Simulation summary

| Compound | Space group | Functional | ion-clamped dielectric constant within the independent-particle approximation (IPA) | Vd | Difference in optical absorption threshold between polarizations [eV] | Linear absorption coefficient at a wavelength of 589 nm [per μm] |
|---|---|---|---|---|---|---|
| InCsF2 | C2/c, no. 15 | r2SCAN with independent particles and HSE06's gap | 3.42 | 10.1 | 0.55 | 0.00 |